r2SCAN+rVV10 run on MgPH [C2] finished: largest Brillouin scattering figure of merit n⁷p²/ρv = 301 10⁻⁹ m² s/kg, mean refractive index change per unit pressure = 7.27 10⁻³ per GPa, max. stress optical coefficient (SOC) = 25.26 per TPa, maximum M2 (longitudinal acoustic mode) = 3.54 10⁻¹⁵ s³/kg